Calculated properties

crystal, symmetry, system, method, remark, result, observed
NbWTa2S6Se2, Pm, -, r2SCAN, doubtful: it includes the strain energy of another functional's geometry, enthalpy of mixing ΔH_mix from the Pm end members WTaS3Se and NbTaS3Se 5.355 meV atom⁻¹, -
rutile tin dioxide(0 0 1) slab, -, 8.0 Å thick film, revTPSS, -, calculated smallest valence-to-conduction band gap at the same k-point 0.709 eV, "bulk SnO2 (tetragonal, P42/mnm): band gap 3.6 eV"
In2GaN3, Cmc21, "(100) surface, 10.4 Å film", PET-OMAD-S (machine-learned potential), -, E_surf 1.54 J/m^2, -
ZrSSe(1 1 0) slab, Imma, 10.7 Å thick film, r2SCAN, -, E_surf 0.51 J/m^2, -
hexagonal close-packed titanium, -, "Mo on a lattice site, 1-in-36 doping, with +1.6% equibiaxial strain parallel to (0001)", PBEsol, -, energy of substitution 0.66 eV, -
Sr2OS, R-3m, "(11-20) surface, 4.0 Å film", HSE06@PBE, -, calculated band gap Eg 3.22 eV, -
MgHg4Te5(1 0 0) slab, I-4m2, 9.2 Å thick film, PBE, doubtful: it includes the strain energy of another functional's geometry, E_surf 0.18 J/m^2, -
Mn3Co3Ge2, Amm2, -, PBE, -, unit-cell edge length a 4.150 angstrom; b lattice parameter 5.180 angstrom; c-axis length 8.749 angstrom, -